When one N2 molecule in Y2O3 in non-crystalline form (at one cell's lowest site, centred 1.04 Å from the nearest atom of the undisturbed glass, closest contact N to Y 2.46 Å, at rest) is calculated with r2SCAN+rVV10 (remark: a learned potential made the glass; bonds of the glass change), the net Bader charge on the molecule is -0.19 e, the bond length r of the molecule is 1.114 angstrom, the Δr_max of the host atoms is 1.93 angstrom and the ΔE_strain of the amorphous host is 0.20 eV.
We ran LDA on PBEsol geometries on structurally amorphous Ru48W12C40 (melt-quenched) (remark: some light atoms bonded to each other; a learned potential made the glass) and found that its g(EF) is 0.58 states/(eV atom).
When an In atom (bonded to 5 O; 2.97 Å from the defect) at interstitial H (charge +1; as a hydroxyl; nearest metals Ga at 2.5 Å, In at 2.7 Å, In at 3.0 Å, Zn at 3.0 Å and Ga at 3.1 Å) in a-InGaZnO (In:Ga:Zn = 1:2:1) is calculated with r2SCAN meta-GGA (remark: not checked against measurements; a learned potential made the glass; without the cell's charged background, about 0.2 eV higher per unit of positive charge; with the core hole its sign may differ), the In 1s binding energy shift in the initial-state approximation, relative to the In mean in the pristine film is 0.39 eV and the initial-state indium 1s core-electron binding energy minus that of the same atom without the defect is 0.08 eV.
We ran ωB97M-V//ωB97X-D3(BJ) on the ligand exchange Pt(acac)2 + SiCl4 → Pt(acac)Cl + SiCl3OC(CH3)(CHC(CH3)(O)) in the gas phase (acac: acetylacetonate) and found that its Eckart-barrier tunneling enhancement factor at the highest saddle point at 100 °C is 1, its Eckart-barrier tunneling enhancement factor at the highest saddle point at 200 °C is 1, its Eckart-barrier tunneling enhancement factor at the highest saddle point at 300 °C is 1 and its Eckart-barrier tunneling enhancement factor at the highest saddle point at 400 °C is 1.
We ran r2SCAN+rVV10 on polar orthorhombic (space group No. 29) Hf0.5Zr0.5O2 co-substituted with La (12.5% of cation sites) and Ti (6.25% of cation sites) plus compensating O-site vacancies (3.12% of O sites) (stress-free, one quasi-random Hf13Zr13La4Ti2O62 cell) (remark: not checked against measurements) and found that its mean high-frequency relative permittivity is 4.86.
We ran ωB97X-D3(BJ) on the product complex of the gas-phase protolysis TaH3Cp2 + PH3 → TaH3(PH2)Cp + CpH (singlet) and found that its H-C bond distance (bond that forms during the reaction) is 1.10 angstrom and its MBO(H–C) for the bond formed during the reaction is 0.92.
We ran LAK + Landauer transport on 7 atomic planes of B1 TaN(111), N-terminated, between CsCl-type IrAl(110) electrodes (listed from the bottom up, matched at 8:12:8 surface cells, strained by up to 3.2%, each crystal's close-packed rows turned from the last one's by 7° then 7°) (remark: the same calculation in r2SCAN missed its lab check on sharp joins of pure metals; an idealized interface; a form of nearly equal energy has another resistance; a layer is distorted or partly rebuilt; may not be converged; tunneling, so only an order of magnitude) and found that its area-specific resistance is 2400 fΩ m², its 1 − T̄ (T̄ = mean electron transmission probability) is 99.8 % and its conductance per area from the Landauer formula is 0.0004159 ×10¹⁵ S/m².
We ran HSE06 hybrid DFT on an In vacancy with added H near the interface of amorphous HfO2 on amorphous In2O3 (0.8 Å into the amorphous In2O3 from interface 1) (remark: one site in one model; not checked against measurements) and found that its energy to release H to an interstitial site 4.9 Å into amorphous In2O3, Fermi level at the CBM of amorphous In2O3 is 0.40 eV.